At the GGA-PBEsol level, Na substituting for Ta (Na<sub>Ta</sub>) in TaWMoN<sub>3</sub> (P3m1, no. 156) (1 in 4) shows a substitution energy E<sub>sub</sub> of 1.4 eV.

According to PBE+D3(BJ), In substituting for Sn (In<sub>Sn</sub>) in TiSn<sub>2</sub>Se<sub>6</sub> (P-3m1, no. 164) (1 in 8) has a substitution energy E<sub>sub</sub> of 0.3 eV.

At the GGA-PBE level, Sn substituting for Ga (Sn<sub>Ga</sub>) in Sc<sub>2</sub>InGaO<sub>6</sub> (R3, no. 146) (1 in 4) (remark: doubtful: it includes the strain energy of another functional's geometry) shows a substitution energy E<sub>sub</sub> of 2.0 eV.

According to GGA-PBEsol, Si substituting for P (Si<sub>P</sub>) (site 4 of 5) in B<sub>6</sub>P<sub>5</sub>As (Cm, no. 8) (1 in 15) (remark: doubtful) has a substitution energy E<sub>sub</sub> of 1.6 eV.

According to PET-OMat-S (machine-learned potential), Fe substituting for Ni (Fe<sub>Ni</sub>) in TiNiCu (I4mm, no. 107) (1 in 9) has a substitution energy E<sub>sub</sub> of 0.7 eV.

According to GGA-PBEsol, Ga substituting for Si (Ga<sub>Si</sub>) (site 3 of 5) in GeSi<sub>5</sub>N<sub>8</sub> (Pm, no. 6) (1 in 10) has a substitution energy E<sub>sub</sub> of 3.4 eV.

According to PBE+D3(BJ), Bi substituting for Hf in HfTe2 (P-3m1) (1 in 9) has a substitution energy E<sub>sub</sub> of 2.5 eV.

According to PBEsol+D3(BJ), Cd substituting for Mg (Cd<sub>Mg</sub>) (next to 3 S and 1 Se) in Mg<sub>2</sub>SSe (R3m, no. 160) (1 in 14) (remark: doubtful: it includes the strain energy of another functional's geometry) has a substitution energy E<sub>sub</sub> of 1.6 eV.

At the PBEsol+D3(BJ) level, Zn substituting for In (Zn<sub>In</sub>) in cubic indium arsenide (F-43m, no. 216) (1 in 16) (remark: doubtful: it includes the strain energy of another functional's geometry) shows a substitution energy E<sub>sub</sub> of 0.4 eV.

At the PET-MAD-S 1.6 (machine-learned potential) level, Cd substituting for Al (Cd<sub>Al</sub>) in Ga<sub>2</sub>AlN<sub>2</sub>As (P3m1, no. 156) (1 in 4) shows a substitution energy E<sub>sub</sub> of 2.4 eV.

At the GGA-PBE level, Ge substituting for Sb in Al3As2Sb (I-4m2) (1 in 5) shows a substitution energy E<sub>sub</sub> of 0.9 eV.

According to MACE-MPA-0 (machine-learned potential), Co substituting for Si (site 2 of 2) in Si4Ge3C (R3m) (under +3% of biaxial strain in the (111) plane, 1 in 16) has a substitution energy E<sub>sub</sub> of 0.7 eV.

According to PET-OMat-S (machine-learned potential), Te substituting for As (Te<sub>As</sub>) (site 4 of 4) in GaAl<sub>4</sub>As<sub>4</sub>Sb (Cm, no. 8) (1 in 12) has a substitution energy E<sub>sub</sub> of 0.5 eV.

According to GGA-PBEsol, S substituting for P (S<sub>P</sub>) in Ga<sub>3</sub>PAs<sub>2</sub> (P3m1, no. 156) (1 in 4) has a substitution energy E<sub>sub</sub> of 0.4 eV.

According to PBE+D3(BJ), Ge substituting for Ga (Ge<sub>Ga</sub>) in Al<sub>3</sub>GaO<sub>6</sub> (Cm, no. 8) (1 in 4) (remark: doubtful: it includes the strain energy of another functional's geometry) has a substitution energy E<sub>sub</sub> of 2.6 eV.

At the GGA-PBE level, F substituting for O (F<sub>O</sub>) (next to 3 Mg and 2 Zn) in MgZnO<sub>2</sub> (P-6m2, no. 187) (1 in 16) shows a substitution energy E<sub>sub</sub> of 0.3 eV.

According to DFT-LDA, Ga substituting for Si (Ga<sub>Si</sub>) in WSiGe (Cmmm, no. 65) (1 in 12) has a substitution energy E<sub>sub</sub> of 0.3 eV.

According to GGA-PBE, Ru substituting for Nb in rhombohedral KNbO3 (R3m) (1 in 7) has a substitution energy E<sub>sub</sub> of 7.0 eV.

According to PET-MAD-S 1.6 (machine-learned potential), I substituting for S (I<sub>S</sub>) (site 1 of 3) in In<sub>4</sub>SeS<sub>3</sub> (Pm, no. 6) (1 in 12) (remark: doubtful: it relaxed to a cell whose proportions differ from the given one's by over 8%) has a substitution energy E<sub>sub</sub> of 0.7 eV.

At the DFT-LDA level, Br substituting for S (Br<sub>S</sub>) in a sheet of WS<sub>2</sub> (tungsten disulfide) (1 in 24) (remark: doubtful: it includes the strain energy of another functional's geometry) shows a substitution energy E<sub>sub</sub> of 2.0 eV.

At the r²SCAN level, Ga substituting for Al (Ga<sub>Al</sub>) in Sc<sub>2</sub>Al (P6<sub>3</sub>/mmc, no. 194) (1 in 12) shows a substitution energy E<sub>sub</sub> of -0.5 eV.

According to PET-MAD-S 1.6 (machine-learned potential), P substituting for S (P<sub>S</sub>) (site 1 of 5) in Nb<sub>2</sub>W<sub>2</sub>S<sub>5</sub>Se<sub>3</sub> (P3m1, no. 156) (1 in 15) (remark: doubtful: it includes the strain energy of another functional's geometry) has a substitution energy E<sub>sub</sub> of 1.7 eV.

At the rev-vdW-DF2 level, Se substituting for S (site 3 of 6) in Cd2HgS3 (P3m1) (1 in 18) (remark: doubtful: it includes the strain energy of another functional's geometry) shows a substitution energy E<sub>sub</sub> of 0.3 eV.

According to PET-OMat-S (machine-learned potential), Cd substituting for In (Cd<sub>In</sub>) (site 2 of 5) in In<sub>5</sub>Al<sub>3</sub>P<sub>4</sub>As<sub>4</sub> (P1, no. 1) (1 in 10) has a substitution energy E<sub>sub</sub> of 0.6 eV.